| compound | system | method | remark | result |
|---|---|---|---|---|
| amorphous SiO$_2$ with an OH density of 4.1 per nm², holding the product of O-H* + MoOCl$_4$ → O-MoOCl$_3$* + HCl | reaction MoOCl3* + H2 → MoHCl3(OH)*, 1.45 nm² slab cell, gas phase at 10 Pa | transition-state theory on optB88-vdW//r2SCAN+rVV10 | not checked against measurements; one patch of a glass that a learned potential made; the slab has a lower form; with estimated vibrations | base-10 logarithm of the unimolecular rate constant from the adsorbed state in s⁻¹ at 250 °C -11.9 |
| a-Si$_3$N$_4$ with an areal density of 4.3 per nm² for NH$_2$ and 4.3 per nm² for NH | reaction Mo(CO)6 → Mo(CO)5* + CO at a full inhibitor layer of acetic acid (bound by AcOH + NH2* → C2H3O2* + NH3; 4.3 per nm²), less one molecule per cell,, 1.16 nm² slab cell, gas phase at 10 Pa | transition-state theory on rev-vdW-DF2//r2SCAN+rVV10 | not checked against measurements; its edge-sharing tetrahedra may be unusually reactive; one patch of a glass that a learned potential made; the slab has a lower form; with estimated vibrations | base-10 logarithm of the unimolecular rate constant from the adsorbed state in s⁻¹ at 250 °C 0.1 |
| amorphous Al$_2$O$_3$ with 7.2 OH per 100 Å² of surface | reaction [C5H7O2]* + MoO2Cl2 → Cl* + [C5H7O2]MoO2Cl* at a full inhibitor layer of acetylacetone (enol) (bound by Hacac + OH* → C5H7O2* + H2O; 3.6 per nm²), less one molecule per cell,, 1.11 nm² slab cell, gas phase at 10 Pa | transition-state theory on rev-vdW-DF2//r2SCAN+rVV10 | not checked against measurements; a surface atom is drawn up, over an unknown barrier; from a constrained structure, not a true saddle; one patch of a glass that a learned potential made; the slab has a lower form; the top may be a constrained point on the way into the layer; with estimated vibrations | base-10 logarithm of the unimolecular rate constant from the adsorbed state in s⁻¹ at 400 °C 7.3 |